DFT results

Compound; Case; Functional; Remark; Apparent activation barrier, referenced to the gas-phase reactant [eV]
reaction Mo(PhEt)2* → Mo(PhEt)* + PhEt* on Mo(110) precovered with 9.1 H per nm²; 1.75 nm² cell, PhEt: ethylbenzene; optB88-vdW//rev-vdW-DF2; "the same calculation in rev-vdW-DF2 missed its lab check on clean surfaces' barriers; the path may rise further; any barrier to entering the layer is left out; only an estimate, as no saddle converged"; -0.58